First-principles data

We ran r²SCAN-D4/SMD//B3LYP-D4 on the reaction in which H3PO4 cleaves the B–O bond of the borosilicate glass model fragment B(OH)2-OSi(OH)3 in an aqueous medium (1 M etchant, 4 more waters treated explicitly, associative channel, distinct from the lowest-lying path found) (remark: this method missed its lab check) and found that its activation free energy at 25 °C (largest rise from the reactants or any earlier minimum) is 52.9 kJ/mol.
We ran HSE06 ΔSCF on r²SCAN+rVV10 geometries on a surface F atom (bonded to Hf; 0.5 Å below the adsorbate-free surface's top heavy atom) beside intact adsorbed MeSH on monoclinic HfO2(-111) fluorinated to 18.3 F atoms/nm² (areal coverage of 0.76 per square nanometer) (remark: its lab check passed, but had no case like this; the surface is metastable, as it has a lower form; a bond of the surface opens) and found that its binding energy E_b of the fluorine 1s level with respect to the vacuum level of the surface without adsorbates (calibrated to one measured line) is 691.16 eV.
We ran rev-vdW-DF2 on the band of the N-H stretch of weakly hydrogen-bonded NH bonded to three Ga (one mode per cell) at the reacting site after the step N-H* + HfCl4 → N-HfCl3* + HCl on saturated GaN(10-10) with one Ga–NH2 bond per topmost Ga and one N–H bond per topmost N (simulation cell of 1.0 nm²) (remark: not checked against measurements; the product may have lower forms) and found that its integrated IR absorption intensity per cell, polarised along the surface normal is 30 km/mol.
We ran hybrid DFT (HSE06) on a Zr–O defect pair (Zr_Y–O_i) in cubic Y2O3 (ground-state structure at each charge state q) (remark: not checked against measurements) and found that its lowest eigenvalue of the elastic dipole tensor in charge state -1, with the Fermi level at the VBM (positive for lattice expansion) is -2.1 eV, its intermediate principal value of the elastic dipole tensor (positive = expansive) for charge state -1, Fermi level at the VBM is 1.3 eV and its P_1 in the -1 charge state for E_F = E_v (elastic dipole principal values ordered P_1 ≥ P_2 ≥ P_3, positive for dilatation of the crystal) is 3.4 eV.
We ran ωB97M-V//r²SCAN+rVV10 on the etch step *OH + *OH → *O + H2O(g) (H2O forming from OH and a neighbouring OH; once the site has reacted with 2 HCl) on bare monoclinic WO3(001) (1.08 nm² cell) (remark: not checked against measurements; other bonds change too; the initial surface may have a lower form) and found that its ΔE_r to the separated products at the best site found is 0.65 eV.
We ran DFT (PBEsol) on the band of the O-H stretch of OH bonded to Si (one mode per cell) at the reacting site before the step O-MoOCl3* + NH3 → O-MoOCl2(NH2)* + HCl (earlier: MoOCl4 binds at O-H and loses Cl as HCl) on Q³ α-cristobalite SiO2(101) surface (4.9 SiOH nm⁻²) (simulation cell of 1.6 nm²) (remark: such values missed their lab check in r2SCAN+rVV10) and found that its harmonic vibrational frequency is 3702 1/cm.
We ran DFT (r2SCAN) on a Ga atom (bonded to 4 O; 3.56 Å from the defect) at interstitial H (charge +1; as a hydroxyl; nearest metals Ga at 2.6 Å, Ga at 2.6 Å, Ga at 2.7 Å, Ga at 3.1 Å and In at 3.3 Å) in indium gallium oxide (amorphous, 1 In per 2 Ga) (remark: not checked against measurements; a learned potential made the glass; includes a lasting rearrangement of the glass; without the cell's charged background, about 0.2 eV higher per unit of positive charge; with the core hole its sign may differ) and found that its Ga 1s XPS binding energy shift (initial-state approximation) referenced to the mean of all Ga sites in the defect-free film is 0.32 eV and its Ga 1s BE shift (initial state only, same atom, defective minus pristine) is 0.17 eV.
When Ir diffusion via vacancies in Ru2Al3 in I4/mmm, No. 139 (occupying the Ru lattice site, associated with a missing Ru atom) is calculated with optB86b-vdW on r²SCAN geometries (remark: the same calculation in r2SCAN missed its lab check), the Q at fixed vacancy concentration is 3.27 eV.
When polar orthorhombic (Pca21) ZrO2 with Sn on 6.25% of the cation sites ((001) film at 0% biaxial strain, one quasi-random Zr30Sn2O64 cell, uniform polarization reversal with oxygen crossing the cation planes, through Pbcm) is calculated with DFT (PBEsol) (remark: not checked against measurements), the ferroelectric switching energy barrier is 136.9 meV per formula unit, the E_reversed − E_initial (dopants fixed in place) is 0.2 meV per formula unit and the spontaneous polarization P_s (half the switched charge along c) is 68.3 μC/cm2.
When Mg on Ga's site next to Si on Ga's site in beta-Ga2O3 in C2/m (charge 0, on the Ga site with 6 O at 1.94 to 2.07 Å and the Ga site with 4 O at 1.84 to 1.87 Å, atom: Mg with 6 O at 2.00 to 2.12 Å, part of the defect) is calculated with HSE06 ΔSCF on r²SCAN geometries (remark: such values missed their lab check, which had only other elements; the frozen core may make Mg's shifts 10 to 20% too large), the Mg 2p core-level binding energy shift relative to substitutional Mg on the Ga site in charge state -1 is 0.55 eV.
When Nb vacancy (V_Nb) diffusion in NbSi2 in P6222, No. 180 (self-diffusion, element-rich limits from the pure elements or the onset of spontaneous vacancy formation, other compounds neglected) is calculated with PBEsol on r²SCAN geometries (remark: the same calculation in r2SCAN missed its lab check; an upper bound; diffusion in real samples may be far faster), the Q with thermal equilibrium vacancies (Nb-rich limit) is 8.62 eV and the Q with thermal equilibrium vacancies (Si-rich limit) is 6.64 eV.
When Cd-site Re (ReCd) in cubic CdS in F-43m, No. 216 is calculated with DD-RSH-CAM, the shortest Re–S bond length, q = 0 is 2.50 angstrom and the distance of the Re atom from the lattice site, charge 0 is 0.03 angstrom.
We ran hybrid DFT (HSE06) on an O vacancy near the interface of amorphous La2O3 on amorphous HfO2 (5.2 Å into the amorphous HfO2 from interface 2, at a site bonded to 3 Hf, Fermi level at the VBM of amorphous La2O3, against O2 molecules) (remark: one site in one model; not converged with the cell's size; not checked against measurements) and found that its defect formation energy in charge state 0 is 6.26 eV.
When gaseous PtMe2(PMe3) (name: dimethyl(trimethylphosphine)platinum) is calculated with ωB97M-V//ωB97X-D3(BJ) (remark: not checked against measurements), the VIE is 7.66 eV, the adiabatic ionisation energy is 7.12 eV, the E(neutral) − E(anion) with both at the neutral equilibrium geometry is 0.06 eV, the adiabatic EA is 0.37 eV and the negative-ion vertical detachment energy is 0.64 eV.
When the reaction Si-Si + H2 → Si-H + H-Si of one molecule with one Si-Si bond in amorphous SiOₓ with x = 1.5 (modelled as Si44O66) (lowest found in a search over such bonds) is calculated with rev-vdW-DF2 on r²SCAN+rVV10 geometries (remark: barely checked against measurements; the glass is a bond-switching model; probably about 0.2 eV too low, to judge by coupled cluster on molecules), the saddle-point energy (isolated molecule + pristine glass taken as zero) is 1.80 eV.
When the gas-phase addition RuO4 + SiCl(CH3)3 → RuO3(Si(CH3)3(O))Cl is calculated with ωB97X-D3(BJ) (remark: a species has a lower, rearranged form; a ground state's spin is unsure), the ΔS of reaction at 1 bar and 298 K is -145.7 J/(mol K) and the change in zero-point energy on reaction is 3.7 kJ/mol.